First-principles data

NaLiCu2Se2 (P4mm) by PET-OMat-S (machine-learned potential) → bulk elastic modulus 31 GPa